Computed values

| formula | symmetry | functional | remark | formation energy from the elements [eV atom⁻¹] |
|---|---|---|---|---|
| YSc2InN4 | P2/m | DFT (PBE) | doubtful: it includes the strain energy of another functional's geometry | -1.3 |